First-principles data

The reaction [C5H7O2]* + Mo(C6H6)2 → [C5H7O2]Mo(C6H6)* + C6H6 at a full inhibitor layer of acetylacetone (enol) (bound by Hacac → C5H7O2* + ½ H2; 3.4 per nm²), less one molecule per cell, on clean (100)-oriented TiN surface (1.78 nm² cell, gas at 10 Pa) was studied in transition-state theory on optB88-vdW//r2SCAN+rVV10 (remark: not checked against measurements; the top may be a constrained point on the way into the layer; with estimated vibrations), where its log10 of the reverse rate constant in s⁻¹ (250 °C) equals 7.7.